Simulation summary

## bare monoclinic HfO2(-111), one impact of a neutral 50 eV Ar atom, incident along the normal, aimed at a point 0.1 Å from the middle of the widest gap between the top atoms, on a line that passes 0.30 Å from O 2.0 Å below the top and 1.78 Å from Hf 1.5 Å below the top, slab at 0 K, depths below the host's highest atom, negative above it
r2SCAN molecular dynamics results
remark: one trajectory, not a mean
kinetic energy of the target slab 24.8 fs into the simulation: 7.18 eV
kinetic energy of the target slab 29.8 fs into the simulation: 8.78 eV
kinetic energy of the target slab 72.3 fs into the simulation: 23.01 eV
kinetic energy of the target slab 146.2 fs into the simulation: 16.54 eV
kinetic energy of the target slab 188.6 fs into the simulation: 18.02 eV
kinetic energy of the target slab 272.8 fs into the simulation: 15.72 eV